| crystal | symmetry | theory | distance to the next valence band [eV] |
|---|---|---|---|
| B<sub>5</sub>Be<sub>6</sub>CsNa<sub>2</sub>O<sub>15</sub> | C2, no. 5 | r2SCAN meta-GGA | 0.00 |